First-principles data

Q: What does HISS give for interstitial-type H defect near the interface of a monoclinic HfO₂(001) layer on non-crystalline SiO₂ (0.9 Å into the amorphous SiO2 from interface 1, bonded to 1 O at charge +1, bonded to 1 Si at charge -1, Fermi level at the VBM of monoclinic HfO2, against H2 molecules) (remark: one site in one model; the H stays a proton, with its electrons on the stack's own atoms; not checked against measurements)?
A: The E_form(q = 0) is 2.31 eV.

Q: What does rev-vdW-DF2 give for an ordered monolayer of the alkyne C12H5F17 (R-C≡CH → RCC* + ½ H2, R = 1H,1H,2H,2H-perfluorodecyl) on bare W(110) (remark: this kind of calculation missed its lab check)?
A: The surface coverage that minimizes the energy per molecule (out of 2.36, 2.83 and 3.54) is 3.54 molecules/nm².

Task: estimate the DFT (LDA) result for wurtzite Ga₀.₇₅Sc₀.₂₅N alloyed with Al at 8.33% of the cation sites (stress-free, one quasi-random Ga32Sc12Al4N48 cell, uniform polarization reversal through the layered hexagonal structure) (remark: the same calculation in r2SCAN+rVV10 missed its lab check; real films switch at far lower fields).
Answer: forward intrinsic coercive field (maximum-slope estimate from the switching path) 23.4 MV/cm and ideal coercive field from the steepest point of the switching energy profile, backward 23.6 MV/cm

Task: estimate the hybrid DFT (HSE06) result for a Ni interstitial (Niᵢ) in m-HfO₂ (charge +3, spin 1/2, about C1 symmetry, nucleus: O with 1 Ni at 1.83 Å and 3 Hf at 2.18 to 2.22 Å, 1.83 Å from the atom with the most spin, the higher in isotropic coupling's size of 2 such).
Answer: ¹⁷O A-tensor eigenvalue of smallest magnitude 1.80 MHz, intermediate-magnitude principal value of the ¹⁷O hyperfine tensor -6.85 MHz, ¹⁷O HFC principal value A_ii (greatest in magnitude) -8.39 MHz and core correction A_1c to the ¹⁷O Fermi-contact hyperfine coupling -3.65 MHz

Q: What does DFT (r2SCAN) give for Si-site Ga adjacent to a C self-interstitial (Ga_Si–Cᵢ) in 4H-SiC (4H polytype, charge -1, Cs symmetry, local vibrational mode: the 2nd highest of 2, in a phonon gap)?
A: The fractional contribution to the mode kinetic energy from a Si neighbour 1.87 Å away from the C of the defect is 0.19, the fractional contribution to the mode kinetic energy from one C neighbor 1.34 Å from the defect's C is 0.15, the fraction of the mode's kinetic energy localized on the defect's C atom is 0.13, the kinetic energy fraction of the mode localized on a Si atom near the defect is 0.11 and the fractional contribution to the mode kinetic energy from a Si neighbour 1.78 Å away from the C of the defect is 0.10.

Task: estimate the LDA on r2SCAN geometries result for shear displacement of 1/2[11̄1] across the (110) slip plane in tetragonal MoSi₂ (#139) (between atomic planes 2.25 Å apart, under 2% tensile biaxial strain in the plane) (remark: not checked against measurements).
Answer: unstable SFE with both in-plane and out-of-plane relaxation 1997 mJ/m²

Task: estimate the hybrid DFT (HSE06) result for polar orthorhombic (Pca21) ZrO2 with Gd on 6.25% of the cation sites and Ta on 6.25% of the cation sites (stress-free, one quasi-random Zr28Gd2Ta2O64 cell, single domain, axis 1 the long one and 3 along the polarization as counted from fluorite) (remark: not checked against measurements).
Answer: 33 component of the piezoelectric strain tensor d -1.8 pm/V, 31 component of the piezoelectric strain tensor d -5.1 pm/V, 32 component of the piezoelectric strain tensor d -2.3 pm/V, 15 component of the piezoelectric strain tensor d -4.2 pm/V, 24 component of the piezoelectric strain tensor d 7.9 pm/V and piezoelectric strain coefficient d33,f of a laterally clamped film, along c -3.90 pm/V

Q: What does optB88-vdW//rev-vdW-DF2 give for the reaction NiCl2* + Si* → NiCl* + SiCl* on Ni-terminated δ-Ni2Si(100) (axes b < a < c) (remark: the same calculation in rev-vdW-DF2 missed its lab check; the surface itself rearranges; the saddle is only one stage's, and another may be higher; DFT didn't follow the whole path)?
A: The transition-state energy relative to the separately adsorbed reactants is 0.25 eV.

Q: What does PBE0-D3(BJ)/SMD//B3LYP-D4 give for hydrolysis of the Hf–N bond by liquid water in the Hf(OH)₃-NHHf(OH)₃ cluster model of an oxidized hafnium nitride surface (3 further explicit waters, in pure water, hydrolysis) (remark: this method missed its lab check; the metal has fewer neighbors than in many solids, so may react far more easily than its film; the metal may hold too few waters; ωB97M-V's barriers on metals are below measured ones; forms with a further bridge, which can be much lower, were left out)?
A: The activation free energy at 25 °C (largest rise from the reactants or any earlier minimum) is 45.9 kJ/mol and the log10 k (Eyring, per bond, k in s⁻¹, 25 °C, pure water) is 4.8.

Q: What does RPBE//rev-vdW-DF2 give for CCHCHCCHCHCHCO(ads) on Rh(211) (remark: the same calculation in rev-vdW-DF2 missed its lab check)?
A: The E_f [CH₄(g)/H₂O(g)/H₂(g) reference] is 10.97 eV.

Task: estimate the B3LYP-D4/C-PCM result for the first intermediate in the aqueous cleavage of the Si-O bond of Si(NH2)2(OH)-OSiH3 (a cluster model of silicon oxynitride) by water (3 further explicit waters, in pure water, associative path; at this point: adduct).
Answer: Si–O(leaving group) distance 1.735 Å

Q: What does r2SCAN+rVV10 give for Co lattice-matched in-plane to an Al(100) substrate (remark: this method missed its lab check on wetting; the reference is hcp Co, though this method puts fcc lower)?
A: The ΔE per atom for adding monolayer 1 from unstrained bulk metal (< 0 for wetting) is 0.47 eV, the film growth energy per atom for monolayer 2, referenced to the relaxed bulk metal is 0.02 eV, the film growth energy per atom for monolayer 3, referenced to the relaxed bulk metal is -0.09 eV and the difference in surface energy between the 1 ML-covered and clean substrate, film atoms referenced to the bulk metal is 0.96 J m-2.